[r2SCAN with spin–orbit coupling] Ni₃CrSe₂S₂ (space group Cmm2): orbital moments (spins along c, Se) = 0.002 μB, orbital moments (spins along b, Se) = 0.002 μB
[r2SCAN with spin–orbit coupling] Sr2FeO3Cl (space group P4/nmm): orbital moments (spins along c, Fe) = 0.017 μB, orbital moments (spins along [110], Fe) = 0.018 μB